r2SCAN+rVV10 run on HCl-adsorbed aminated monoclinic HfO2(001) (5.7 HCl/nm² on a surface with 3.8 bridging NH2/nm² and 3.8 bridging OH/nm²), 1.05 nm² cell (remark: a rebuilt layer, which a real surface needn't reach; from a provisional projection; the starting surface has a lower form) finished: ICOHP_avg,before of retained O–Hf back bonds for surface O that ends up bonded to 1 added H = -6.40 eV, mean ICOHP of the intact O–Hf back bonds after modification, for surface O bonded to 1 added H = -4.98 eV